Formula & Symmetry & System & Functional & Result \\
\hline
AgCu2Sn (100) & Pmmn, no. 59 & d_slab = 8.8 Å & PW91 & work function 4.5 eV \\
Mg3Zn2S5 & I4/mmm & neutral S vacancy (next to 4 Mg and 2 Zn), 50-atom cell, from the pure elements & PET-MAD-S 1.6+D3(BJ) (machine-learned potential) & formation enthalpy 3.2 eV \\
ZrTe2 & P-3m1, no. 164 & neutral vacancy on the Zr sublattice, supercell of 27 atoms & PBE+D3(BJ) & mean outward relaxation of the nearest neighbours around the defect -0.117 Å; max. displacement of host atoms 1.038 Å \\
InGa2P3 & P63mc & (10-10) surface, 3.4 Å film & DFT-r2SCAN & E_vac − E_CBM 3.2 eV \\